{"formula": "a (111) superlattice of perovskite CaTiO3 and CaZrO3", "case": "3 and 1 cation planes in turn, stress-free", "xc": "r²SCAN+rVV10", "remark": "not checked against measurements", "E_form from 0.75 perovskite-type CaTiO3 and 0.25 perovskite-type CaZrO3 [meV per formula unit]": 56.0}